The reaction [C6H6N]* + SiH3(NSi2H6) → NSi2H6* + [C6H6N]SiH3* at a full inhibitor layer of aniline (bound by aniline → C6H6N* + ½ H2; 4.5 per nm²), less one molecule per cell, on TiN(100) (clean surface) (slab cell with a surface area of 1.78 nm²) was studied in rev-vdW-DF2//r2SCAN+rVV10 (remark: not checked against measurements; an unconfirmed saddle), where its transition-state energy relative to the separated reactants equals 0.66 eV and its barrier height measured from the adsorbed state equals 1.68 eV.

MoF6 adsorbed on a full inhibitor layer of butylphosphonic acid (bound by BuPO3H2 → PC4H10O3* + ½ H2; 5.9 per nm²) on clean (110) facet of Mo (supercell area 1.54 nm², p_gas = 10 Pa) was studied in transition-state theory on rev-vdW-DF2//r2SCAN+rVV10 (remark: not checked against measurements; each molecule is taken to wait as the bound ion; the adsorbed precursor is ionized, so this holds only at about one per cell; with estimated vibrations), where its lg θ_eq for molecular adsorption at 400 °C, with no reactions considered equals -2.5.

Within transition-state theory on ωB97M-V//r2SCAN+rVV10, the reaction C8H17S* + H* → OctSH at a full inhibitor layer of 1-octanethiol (bound by OctSH + OH* → C8H17S* + H2O; 4.2 per nm²) on a-HfO2 slab with 6.7 surface OH per nm² (slab cell with a surface area of 1.19 nm²) (remark: r2SCAN+rVV10 missed its lab check on layers' densities and losses; one patch of a glass that a learned potential made) is found to have a forward activation energy from the Arrhenius equation at 250 °C of 0.63 eV, a 250 °C rate constant in the forward direction, as log10(k/s⁻¹) of 7.4, a log10(k_−1/s⁻¹) for the reverse step at 250 °C of 3.7, an Arrhenius activation energy for product desorption into the gas phase at 250 °C of 1.62 eV and a log10 k_des (k_des in s⁻¹) for the gaseous product at 250 °C of 4.4.

Within r2SCAN+rVV10, the reaction Y(MeCp)3 → C18H20Y* + H* (by C-H scission; Y(MeCp)3 = tris(methylcyclopentadienyl)yttrium) at a full inhibitor layer of aniline (bound by aniline → C6H6N* + ½ H2; 2.7 per nm²) on clean (110) facet of W (slab cell with a surface area of 1.48 nm²) (remark: the inhibitors move aside, over an unknown barrier) is found to have a reacting C-H distance at the transition state of 1.64 Å, a reacting H-W distance at the transition state of 2.05 Å and a reacting C-W distance at the transition state of 2.69 Å.

Within rev-vdW-DF2//r2SCAN+rVV10, the reaction AlEt3 → AlEt2* + Et* (AlEt3 = triethylaluminium) at a full inhibitor layer of butanethiol (bound by BuSH → C4H9S* + ½ H2; 5.7 per nm²), less one molecule per cell, on clean (0001) facet of Ru (slab cell with a surface area of 1.57 nm²) (remark: not checked against measurements) is found to have a ΔE_rxn (separated reactants → adsorbed products) of -0.31 eV.

The reaction AlCl3 → AlCl2* + Cl* at a full inhibitor layer of aniline (bound by aniline → C6H6N* + ½ H2; 5.4 per nm²), less one molecule per cell, on clean (111) facet of Cu (slab cell with a surface area of 1.48 nm²) was studied in rev-vdW-DF2//r2SCAN+rVV10 (remark: not checked against measurements), where its ΔE_rxn (separated reactants → adsorbed products) equals -0.20 eV.

The reaction Ru(EtCp)2 → C14H17Ru* + H* (by C-H scission; Ru(EtCp)2 = bis(ethylcyclopentadienyl)ruthenium) at a full inhibitor layer of butylphosphonic acid (bound by BuPO3H2 + OH* → PC4H10O3* + H2O; 3.4 per nm²) on amorphous MoO3 slab with a surface OH density of 4.1 per nm², modeling the native oxide on molybdenum (slab cell with a surface area of 1.46 nm²) was studied in HSE06-D3(BJ)//r2SCAN+rVV10 (remark: not checked against measurements; one patch of a glass that a learned potential made), where its ΔE_rxn (separated reactants → adsorbed products) equals 0.38 eV.

The reaction HfCl4 → HfCl3* + Cl* at a full inhibitor layer of (dimethylamino)trimethylsilane (bound by SiMe3(NMe2) → SiC3H9* + C2H6N*; 0.7 per nm²) on dried amorphous SiO2, with strained, exposed Si and 1.4 free OH per nm² (1.45 nm² cell) was studied in rev-vdW-DF2//r2SCAN+rVV10 (remark: not checked against measurements; one patch of a glass that a learned potential made; the slab has a lower form), where its transition-state energy relative to the separated reactants equals -0.03 eV, its barrier height measured from the adsorbed state equals 0.75 eV, its increase in TS energy caused by the inhibitor, relative to the uninhibited surface, each at its best site equals 0.57 eV and its ΔE_rxn (separated reactants → adsorbed products) equals -1.11 eV.

MoCl5 adsorbed on a full inhibitor layer of ethanol (bound by EtOH → C2H5O* + ½ H2; 5.4 per nm²), less one molecule per cell, on clean (0001) facet of Co (slab cell with a surface area of 1.47 nm²) was studied in optB88-vdW//r2SCAN+rVV10 (remark: not checked against measurements; the reference layer relaxed to a lower form), where its E_ads of the molecule (negative = bound) equals -3.09 eV.

The reaction Hf(NEtMe)4 → C12H31HfN4* + H* (by C-H scission; Hf(NEtMe)4 = tetrakis(ethylmethylamido)hafnium) on bare WC(0001), ending in W (0.88 nm² cell) was studied in RPBE//r2SCAN+rVV10 (remark: r2SCAN+rVV10 missed its lab check on barriers; a lower, reacted state exists; crowded by its periodic images), where its barrier height measured from the adsorbed state equals 0.58 eV.

The reaction [C6H6N]* + InMe3 → Me* + [C6H6N]InMe2 (InMe3 = trimethylindium) at a full inhibitor layer of aniline (bound by aniline + OH* → C6H6N* + H2O; 4.5 per nm²) on a-Al2O3 slab with 7.2 surface OH per nm² (supercell area 1.11 nm², p_gas = 10 Pa) was studied in transition-state theory on r2SCAN+rVV10 (remark: not checked against measurements; one patch of a glass that a learned potential made; the slab has a lower form; with estimated vibrations), where its log10 of the net rate per site in s⁻¹ at 150 °C, ignoring competing reactions equals -22.1, its log10 of the net rate per site in s⁻¹ at 250 °C, ignoring competing reactions equals -18.5 and its log10 of the net rate per site in s⁻¹ at 350 °C, ignoring competing reactions equals -16.0.

Tricarbonyl(trimethylenemethane)ruthenium adsorbed on a full inhibitor layer of butanethiol (bound by BuSH → C4H9S* + H*; 4.4 per nm²) on clean NiSi(010) (Pnma setting, b the shortest axis) (slab cell with a surface area of 1.13 nm²) was studied in transition-state theory on optB88-vdW//r2SCAN+rVV10 (remark: not checked against measurements; the slab has a lower form; with estimated vibrations), where its Arrhenius E_des for intact molecular desorption at 250 °C equals 0.65 eV, its base-10 logarithm of the rate constant for desorption of the intact molecule in s⁻¹ at 150 °C equals 9.8, its base-10 logarithm of the rate constant for desorption of the intact molecule in s⁻¹ at 250 °C equals 11.3 and its base-10 logarithm of the rate constant for desorption of the intact molecule in s⁻¹ at 350 °C equals 12.3.

Within RPBE//r2SCAN+rVV10, dimethylbis(methylcyclopentadienyl)hafnium adsorbed on disordered RuO2 on Ru(0001) with an OH density of 3.8 nm⁻² (ruthenium native-oxide model) (slab cell with a surface area of 1.57 nm²) (remark: not checked against measurements; its electronic state is in doubt; one patch of a glass that a learned potential made) is found to have an E_ads of the molecule (negative = bound) of 0.98 eV.

The reaction MoO2(acac)2 → MoC10H14O5* + O* (MoO2(acac)2 = bis(acetylacetonato)dioxomolybdenum) on H-terminated Si(100)-(2×1), one H per surface dimer atom (supercell area 2.36 nm², p_gas = 10 Pa) was studied in transition-state theory on HSE06-D3(BJ)//r2SCAN+rVV10 (remark: r2SCAN+rVV10 missed its lab check on sticking probabilities), where its Arrhenius parameter E_a for the rate constant from the adsorbed state at 250 °C equals 0.75 eV, its log10(k/s⁻¹) from the adsorbed state at 250 °C equals 4.2 and its log10 of the forward rate per site in s⁻¹ at 250 °C, ignoring the reverse reaction equals -0.7.